| Crystal | Symmetry | System | Method | Remark | Result |
|---|---|---|---|---|---|
| (110)-oriented MgScIrNi surface | F-43m | 6.6-Å-thick slab | PBEsol | - | work function Φ 4.15 eV |
| La2ScGe2 | P4/mbm | neutral La self-interstitial, pure-element reservoirs, 30-atom supercell | LDA | doubtful: it includes the strain energy of another functional's geometry | E_f 2.48 eV |